First-principles data

Q: What does DFT-PBEsol give for tetragonal Sr2ScO3Cl in No. 129 (uniaxial ε_[110] = +3%, ε⊥ = 0)?
A: The ΔE vs. the undeformed cell is 7.965 meV atom⁻¹ and the tension-positive uniaxial stress is 5.040 GPa.

Q: What does DFT-PBEsol give for CdGaAsS in R3m (+2% biaxial strain in the (0001) plane, other dimensions held)?
A: The ΔE vs. the undeformed cell is 6.882 meV atom⁻¹ and the ⟨σ∥⟩ (tension positive) is 2.777 GPa.

Q: What does DFT-PBEsol give for rhombohedral Ca2AuO2Br in No. 166 ((0001) biaxial strain, ε = -1.5%)?
A: The ΔE vs. the undeformed cell is 3.484 meV atom⁻¹ and the ⟨σ∥⟩ (tension positive) is -1.953 GPa.

Q: What does SevenNet-l3i5 (machine-learned potential) give for PbTe in P63/mmc (-1.6% uniaxial strain along [11-20])?
A: The ΔE vs. the undeformed cell is 0.992 meV atom⁻¹ and the tension-positive uniaxial stress is -0.560 GPa.

Q: What does DFT-PBEsol give for cubic K2HfTeO6 in No. 225 (under uniaxial strain of +1.2% in the [001] direction)?
A: The ΔE vs. the undeformed cell is 1.965 meV atom⁻¹ and the tension-positive uniaxial stress is 4.008 GPa.

Task: estimate the SevenNet-l3i5 (machine-learned potential) result for cubic ordered RbMg0.5Cd0.5F3 in No. 225 (biaxially strained by +2.25% in the (001) plane, cell otherwise fixed).
Answer: ΔE vs. the undeformed cell 6.792 meV atom⁻¹ and ⟨σ∥⟩ (tension positive) 2.846 GPa

Task: estimate the PET-OMat-S (machine-learned potential) result for tetragonal CaCrMnP2 in No. 119 ((100) biaxial strain, ε = +3%).
Answer: ΔE vs. the undeformed cell 8.599 meV atom⁻¹ and ⟨σ∥⟩ (tension positive) 2.791 GPa

Q: What does SOGGA give for trigonal AgAlS2 in No. 156 (biaxially strained by -2.4% in the (11-20) plane, cell otherwise fixed)?
A: The ΔE vs. the undeformed cell is 16.00 meV atom⁻¹ and the ⟨σ∥⟩ (tension positive) is -6.294 GPa.